With r²SCAN, we obtain for amorphous SiO2/HfO2 with an oxide layer of 75% Th and 25% Ta (remark: a learned potential made the glass) a ΔVth of -0.427 V, an added thickness of 3.22 Å and a formation energy per cation from the crystalline oxide of 0.467 eV.